Al₃Ga₂Ba₃ in P6₃/mmc, no. 194 by isotropic Eliashberg theory in r²SCAN → isotropic Eliashberg Tc (r2SCAN) 1.9 K
GaZr₃O in Cmcm, no. 63 by isotropic Eliashberg theory in r²SCAN → isotropic Eliashberg Tc (r2SCAN) 0.8 K
Sc6N5 in C2/m by isotropic Eliashberg theory in r²SCAN → isotropic Eliashberg Tc (r2SCAN) 0.0 K
Hf2PbC in P63/mmc by isotropic Eliashberg theory in r²SCAN → isotropic Eliashberg Tc (r2SCAN) 0.4 K
Zr6C5 in C2/m by isotropic Eliashberg theory in r²SCAN → isotropic Eliashberg Tc (r2SCAN) 0.0 K
CaHfPt2 in P4/mmm by isotropic Eliashberg theory in r²SCAN → isotropic Eliashberg Tc (r2SCAN) 0.0 K
In₃GeO₆ in R3̄, no. 148 by isotropic Eliashberg theory in r²SCAN → isotropic Eliashberg Tc (r2SCAN) 0.0 K
Hf₃Si₂ in P4/mbm, no. 127 by isotropic Eliashberg theory in r²SCAN → isotropic Eliashberg Tc (r2SCAN) 0.3 K
Zr₄C₂O in C2/m, no. 12 by isotropic Eliashberg theory in r²SCAN → isotropic Eliashberg Tc (r2SCAN) 0.2 K
antiperovskite La3InO in Pm-3m by isotropic Eliashberg theory in r²SCAN → isotropic Eliashberg Tc (r2SCAN) 0.0 K [experimental value: superconducting temperature 10 K (perovskite)]
Sc₈As₄S₃ in C2/m, no. 12 by isotropic Eliashberg theory in r²SCAN → isotropic Eliashberg Tc (r2SCAN) 0.0 K
Cu₃SeBr₂ in Imm2, no. 44 by isotropic Eliashberg theory in r²SCAN → isotropic Eliashberg Tc (r2SCAN) 0.0 K
V₂TaC in P4/nmm, no. 129 by isotropic Eliashberg theory in r²SCAN → isotropic Eliashberg Tc (r2SCAN) 7.5 K
NbPt5 in Cmmm by isotropic Eliashberg theory in r²SCAN → isotropic Eliashberg Tc (r2SCAN) 0.0 K
Co₂WB₄ in Immm, no. 71 by isotropic Eliashberg theory in r²SCAN → isotropic Eliashberg Tc (r2SCAN) 0.0 K
L21 InPd₂Y by isotropic Eliashberg theory in r²SCAN → isotropic Eliashberg Tc (r2SCAN) 1.4 K